With DFT-r2SCAN, we obtain for SnAu2MgSSe3 (space group Cm) a m_e* of 0.13 m_0. Experiment gives SnCd2O4 (phase not stated) an electron mass of 0.39 m_e (film, 7e+20 carriers per cm³, 298 K, degenerate n-type, sputtered, from imaginary permittivity, optical Drude analysis). With optB88-vdW, we obtain for SnCd2O4 (space group C2/m) a m_e* of 0.20 m_0. Calculations on Ga3In2P2As3 (space group R3m) with DFT-HSE06 yield a m_e* of 0.06 m_0. With DFT-PBEsol, we obtain for SrThF6 (space group Fm-3m) a m_e* of 0.66 m_0. With DFT-HSE06, we obtain for In5P2As3 (space group I-4m2) a m_e* of 0.04 m_0. With DFT-PBEsol, we obtain for AlCd2AgTe4 (space group I-42m) a m_e* of 0.08 m_0. Calculations on Al2GaInSb4 (space group Amm2) with LAK yield a m_e* of 0.09 m_0. With DFT-r2SCAN, we obtain for LaCN2I (space group P21/m) (remark: doubtful: two programs disagree under PBEsol) a m_e* of 1.79 m_0. Calculations on Ba2ScAgO4 (space group P4/mmm) with vdW-DF3-opt1 yield a m_e* of 1.74 m_0. Calculations on FeAlB2O6 (space group R-3) with PBEsol+SOC (remark: not the ground state; doubtful) yield a m_e* of 6.61 m_0. Calculations on Y2InSbO7 (space group Ama2) with DFT-PBEsol yield a m_e* of 0.36 m_0. With DFT-HSE06, we obtain for Sr2BaAs2 (space group P-3m1) a m_e* of 0.63 m_0.